DFT results

Within DFT (r2SCAN), a Zn atom (bonded to 4 O; 3.69 Å from the defect) at an O vacancy holding one H (charge +1; as H on metal; the missing O was bonded to 2 In, 1 Ga and 1 Zn; nearest metals Ga at 1.8 Å, Zn at 2.2 Å, In at 2.6 Å, In at 2.8 Å and Ga at 3.3 Å) in a-InGaZnO₄ (cooling rate 270 K/ps) (remark: not checked against measurements; a learned potential made the glass; without the cell's charged background, about 0.2 eV higher per unit of positive charge; with the core hole its sign may differ) is found to have an initial-state ΔBE(Zn 1s) vs. the Zn mean in the defect-free film of 0.04 eV and a defect-induced initial-state shift in the Zn 1s binding energy of the same atom of -0.26 eV.